AMSET (on HSE06's bands) run on tetragonal GaZn2AgO4 (space group I-42m) finished: mobility of electrons in the photodiode = 204.9 cm²/(V s), mobility of holes in the photodiode = 3.0 cm²/(V s)
HSEsol run on tetragonal Ca5Te4Se (space group I-4m2) finished: computed band gap = 3.12 eV
DFT-r2SCAN run on trigonal Al4Ti8CN3 (space group P-3m1) finished: computed band gap = 0.00 eV
r²SCAN, from the Fermi surface run on tetragonal GaAu3Na4 (space group I4/mcm) finished: mean plasma frequency = 3.32 eV
DFT-r2SCAN run on monoclinic MoBiO4 (space group P21/c) finished: density = 7.39 g/cm³, energy above competing phases = 46 meV/atom, cohesive energy = 5.00 eV/atom
r²SCAN+rVV10 run on rhombohedral silver antimony selenide (AgSbSe2) (space group R-3m) finished: volume = 23.4 Å³ per atom
DFT-HSE06 run on Ti8O13 (space group R-3) finished: computed least direct gap = 1.68 eV, density = 3.93 g/cm³, energy above competing phases = 38 meV/atom
DFT-r2SCAN run on Mn7PtN2 (space group P4/mmm) (remark: the magnetic order is undecided) finished: net magnetic moment = 0.00 μB per atom
DFT-HSE06 run on orthorhombic AlInO2 (space group Pna21) finished: computed band gap = 2.00 eV
DFT-r2SCAN run on perovskite calcium stannate finished: lattice thermal conductivity along a at 300 K by the Boltzmann equation in r2SCAN = 6.59 W/(m K), lattice thermal conductivity along b at 300 K by the Boltzmann equation in r2SCAN = 7.02 W/(m K), lattice thermal conductivity along c at 300 K by the Boltzmann equation in r2SCAN = 6.90 W/(m K), free path beyond which half of the heat is carried at 300 K by the Boltzmann equation in r2SCAN = 33.4 nm, mean lattice thermal conductivity with one isotope of each element at 300 K by the Boltzmann equation in r2SCAN = 6.90 W/(m K), share of the heat-carrying phonons' scattering that is by four-phonon collisions at 300 K by the Boltzmann equation in r2SCAN = 13.1 % [expt.: thermal conductivity = 0.03 W/(cm K) (ceramic, 337.4 K, sample density 5.08 g/cm3, water absorption 0.57%, longitudinal heat flow), thermal conductivity = 0.03 W/(cm K) (337.4 K, specimen density 5.08 g/cm3, 0.57% water absorption, second run)]
DFT-r2SCAN run on rhombohedral Zr5Y3O3N4 (space group R3m) finished: resistivity at 300 K = 66.2 μΩ cm
DFT-r2SCAN run on Al2PN (space group I-42d) finished: net magnetic moment = 0.00 μB per atom